We ran one-shot HSE06 on r2SCAN+rVV10 orbitals and geometries on an unsupported (0001) nanosheet of 7 cation layers taken from the wurtzite polymorph of AlN (P6_3mc) (2×2 lateral cell, 3 adsorbed OH⁻ on the positive polar face and 3 H⁺ on the negative one, 1 La on Al sites per 33 Å² in the first cation layer of the positive face) (remark: not checked against measurements; includes a lasting rearrangement of the host; sensitive to the arrangement of H; the k-mesh can miss a band edge) and found that its ionisation energy of the positively polarised face is 5.22 eV, its IE of the P⁻ face is 4.11 eV, its EA (positive polar face) is 1.93 eV, its electron affinity (EA) on the face with negative polarisation charge is 0.82 eV and its calculated band gap (counting any surface states) is 3.30 eV.
We ran HSE06-D3(BJ) on r2SCAN+rVV10 geometries on SnSSe(S-Sn-Se)/HfSe₂ on sliding AbC AbC → AbC BcA, SnSSe on top and its atoms listed from the bottom (site order bottom to top, uppercase = anion, coherently strained layers) (remark: not checked against measurements) and found that its change in the electrostatic potential step (top vacuum minus bottom vacuum) is -15.1 mV and its 2D ferroelectric polarization (half the magnitude of the out-of-plane dipole change per area on switching) is 0.067 pC/m.
When the W adatom on freestanding monolayer 2H-WS₂ under 4% biaxial tensile strain is calculated with dielectric-dependent range-separated hybrid r2SCAN (remark: the adatom has sunk in, nearly as a split interstitial; the same atoms are lower as another defect; such values missed their lab check), the (1+/0) donor level above the valence band is 0.36 eV, the (1+/0) donor level below the conduction band is 1.54 eV, the ε(+1/0) − E_vac is -5.80 eV, the (0/1−) acceptor level above the valence band is 1.72 eV, the (0/1−) acceptor level below the conduction band is 0.19 eV and the ε(0/-1) − E_vac is -4.45 eV.
When one N2 molecule in x = 1.75 composition of a-SiOₓ modeled by Si₄₀O₇₀ (most stable site in a single supercell, center 3.39 Å from the nearest unperturbed host atom, shortest guest–host distance d(N–O) = 3.22 Å) is calculated with rev-vdW-DF2 on r2SCAN+rVV10 geometries (remark: not checked against measurements; the glass is a bond-switching model), the ΔE_sol (free gas → dissolved state, negative if exothermic) is -0.33 eV.
When a free-standing (-111) slab of monoclinic (P21/c) ZrO₂ with 6 cation layers (2 Zr of the outermost cation layer replaced by Sm, with 1 O vacancy, per 44 Å² cell, no adsorbates) is calculated with r2SCAN+rVV10 (remark: not checked against measurements; the k-mesh can miss a band edge; 4f levels left out), the ionization energy (IE) on the side nearer the dopant atoms is 5.68 eV, the ionization energy I of the face farther from the dopants is 6.85 eV, the E_EA at the dopant-side face is 1.79 eV, the EA (far face) is 2.96 eV and the calculated band gap (counting any surface states) is 3.89 eV.
We ran BEEF-vdW on rev-vdW-DF2 geometries on an ordered monolayer of the carboxylic acid C7H5F9O2 (R-COOH → RCOO* + ½ H2, R = 1H,1H,2H,2H-perfluorohexyl) on clean (110) facet of RuAl (2-molecule cell, 3.19 molecules/nm²) (remark: this kind of calculation missed its lab check; r2SCAN+rVV10's magnetism here may be an artefact; such changes were mostly too negative) and found that its work function shift relative to the uncoated surface is 0.98 eV.
When a 6-atom Fe cluster on Si(111), with one CH3 on each top Si atom (unreacted with the surface) is calculated with r2SCAN+rVV10 (remark: this method missed its lab check; may include a change of the surface itself; an atom lies within the surface; the lowest form lies wholly beneath the top layer; rests on an intact structure that is metastable against reacting with the surface; the flat form may be barely stable, or a saddle; its magnetic state differs between methods; the flat form isn't level), the heaped or upright minus flat-lying energy difference is -0.45 eV.
When the reaction 1/3 [CuI]3(g) + BH3(g) → Cu(s) + BH2I(g) + 1/2 H2(g) is calculated with RPBE//rev-vdW-DF2 (remark: this method missed its lab check, putting depositions too far uphill), the reaction energy without zero-point or thermal corrections is -0.30 eV, the ΔG at 200 °C with each gas at 1 bar is -0.36 eV, the ΔG at 300 °C with each gas at 1 bar is -0.37 eV and the ΔG at 400 °C with each gas at 1 bar is -0.38 eV.
We ran DD-PBE0 on HSE06 geometries on Mo on In's site in bixbyite In2O3 (space group Ia-3) (charge +1, spin 1, on the In site with 6 O at a mean 2.19 Å, about C2 symmetry, nucleus: In with 6 O at 2.11 to 2.24 Å, 3.85 Å from the atom with the most spin, mean of 2 alike) (remark: rough, as it's sensitive to the k-mesh; the isotropic part lacks core polarization) and found that its A_iso(¹¹⁵In) is 10.6 MHz and its axial component of the ¹¹⁵In hyperfine tensor, (A∥ − a_iso)/2 is 0.39 MHz.
We ran LAK on r2SCAN geometries on AlAs (F-43m) at a substitutional S doping level of 6.8×10²⁰ cm⁻³ (As-site dopant fraction x = 3.12%) (non-SOC calculation, ordered array of neutral impurities, host at its undoped r2SCAN lattice constants) (remark: the same calculation in HSE06 missed its lab check) and found that its Fermi level position with respect to the valence band edge (E_F − E_v) is 2.473 eV, its electron optical effective mass is 0.442 m₀ and its Drude plasma frequency is 1.46 eV.
When interstitial Au in PbZrO3 (space group Pbam) is calculated with DD-RSH-CAM (remark: this charge state isn't settled), the nearest-neighbor Au-O distance (charge state +5) is 1.97 Å, the nearest-neighbor Au-O distance (charge state +4) is 1.97 Å, the nearest-neighbor Au-O distance (charge state +3) is 1.98 Å, the nearest-neighbor Au-O distance (charge state +1) is 2.05 Å, the nearest-neighbor Au-O distance (charge state -1) is 2.54 Å and the nearest-neighbor Au-Pb distance (charge state -3) is 2.63 Å.
When HCOOH* → CHOH* + O* on Mo(321) already carrying 6.3 × 10¹⁴ Br adatoms/cm² (supercell area of 1.11 nm²) is calculated with optB88-vdW//rev-vdW-DF2 (remark: the same calculation in rev-vdW-DF2 missed its lab check on clean surfaces' barriers), the reaction barrier measured from the adsorbed reactant is 0.39 eV, the activation barrier for the back reaction starting from separately adsorbed products is 1.64 eV and the TS energy shift, covered minus clean surface, gas-referenced is 0.89 eV.